Computed values

the gas-phase dissociation C2N2 → CN + CN, parent molecule: cyanogen by B2GP-PLYP-D3(BJ)//ωB97X-D3(BJ) (remark: not checked against measurements) => bond dissociation energy at 0 K 6.27 eV
gas-phase dissociation ReO2Me → ReO2 + CH3 by ωB97M-V//ωB97X-D3(BJ) (remark: not checked against measurements) => bond dissociation energy at 0 K 3.47 eV
the gas-phase dissociation Ag(NH3) → Ag + NH3 by B2GP-PLYP-D3(BJ)//ωB97X-D3(BJ) (remark: not checked against measurements) => bond dissociation energy at 0 K 0.23 eV
gas-phase dissociation SiMe3(nBu) → SiMe3 + nBu by r2SCAN-D4//ωB97X-D3(BJ) (remark: not checked against measurements) => bond dissociation energy at 0 K 3.46 eV
the gas-phase dissociation WSCl → WCl + S by r2SCAN-D4//ωB97X-D3(BJ) (remark: not checked against measurements) => bond dissociation energy at 0 K 5.66 eV
the gas-phase dissociation ZnEt(OSiMe3) → ZnEt + OSiMe3 by r2SCAN-D4//ωB97X-D3(BJ) (remark: not checked against measurements) => bond dissociation energy at 0 K 4.36 eV
gas-phase dissociation SiMe2Br2 → SiMe2Br + Br by B2GP-PLYP-D3(BJ)//ωB97X-D3(BJ) (remark: not checked against measurements) => bond dissociation energy at 0 K 4.11 eV
the gas-phase dissociation GaCl(NMe2)2 → Ga(NMe2)2 + Cl by B2GP-PLYP-D3(BJ)//ωB97X-D3(BJ) (remark: not checked against measurements) => bond dissociation energy at 0 K 4.54 eV
the gas-phase dissociation MoCp(OMe)2 → Mo(OMe)2 + Cp by ωB97M-V//ωB97X-D3(BJ) (remark: not checked against measurements; a ground state's spin is unsure) => bond dissociation energy at 0 K 3.64 eV
gas-phase dissociation HfH(NMe2)2 → Hf(NMe2)2 + H by ωB97M-V//ωB97X-D3(BJ) (remark: not checked against measurements) => bond dissociation energy at 0 K 2.94 eV
gas-phase dissociation CuCl(py) → Cu(py) + Cl, py: pyridine by B2GP-PLYP-D3(BJ)//ωB97X-D3(BJ) (remark: not checked against measurements) => bond dissociation energy at 0 K 5.06 eV
gas-phase dissociation GeH(NMe2) → GeH + NMe2 by B2GP-PLYP-D3(BJ)//ωB97X-D3(BJ) (remark: not checked against measurements) => bond dissociation energy at 0 K 3.40 eV
gas-phase SnF₂Br fragmenting into SnFBr and atomic fluorine by PBE0-D3(BJ)//ωB97X-D3(BJ) (remark: not checked against measurements) => bond dissociation energy at 0 K 2.79 eV
the gas-phase dissociation MoCl3(OiPr) → MoCl2(OiPr) + Cl by B2GP-PLYP-D3(BJ)//ωB97X-D3(BJ) (remark: not checked against measurements) => bond dissociation energy at 0 K 3.49 eV
the gas-phase dissociation AlMe(OMe) → Al(OMe) + CH3 by r2SCAN-D4//ωB97X-D3(BJ) (remark: not checked against measurements) => bond dissociation energy at 0 K 1.48 eV
the gas-phase dissociation 1-C4H8 → allyl + CH3, parent molecule: 1-butene, allyl: allyl radical by CCSD(T)//ωB97X-D3(BJ) (remark: not checked against measurements) => bond dissociation energy at 0 K 3.16 eV
gas-phase dissociation Mo(CO)4(SMe2) → Mo(CO)4 + Me2S by ωB97M-V//ωB97X-D3(BJ) (remark: not checked against measurements) => bond dissociation energy at 0 K 1.36 eV
removal of SH from gaseous ZnH(SH) to leave ZnH by r2SCAN-D4//ωB97X-D3(BJ) (remark: not checked against measurements) => bond dissociation energy at 0 K 3.60 eV
the gas-phase dissociation IF5 → IF4 + F by PBE0-D3(BJ)//ωB97X-D3(BJ) (remark: not checked against measurements) => bond dissociation energy at 0 K 3.60 eV
gas-phase ZrCl₂I fragmenting into ZrCl₂ and atomic iodine by CCSD(T)//ωB97X-D3(BJ) (remark: not checked against measurements) => bond dissociation energy at 0 K 3.77 eV
removal of NH₃ from gaseous HfF₄(NH₃) to leave HfF₄ by CCSD(T)//ωB97X-D3(BJ) (remark: not checked against measurements) => bond dissociation energy at 0 K 1.03 eV
gas-phase NiFCl fragmenting into NiCl and atomic fluorine by ωB97M-V//ωB97X-D3(BJ) (remark: not checked against measurements; an electronic state is unsure) => bond dissociation energy at 0 K 4.62 eV
the gas-phase dissociation Cr(CO)4 → Cr(CO)3 + CO by r2SCAN-D4//ωB97X-D3(BJ) (remark: not checked against measurements; the double hybrid and the other functionals disagree; a ground state's spin is unsure) => bond dissociation energy at 0 K 1.97 eV
removal of OH from gaseous SbO(OH) to leave SbO by r2SCAN-D4//ωB97X-D3(BJ) (remark: not checked against measurements) => bond dissociation energy at 0 K 3.63 eV